DFT results

* monoclinic F1 Fe1 H2 O2 in C2, #5, transition: Néel: r²SCAN linear response, mean field mean-field Néel temperature T_N from linear-response theory 737 K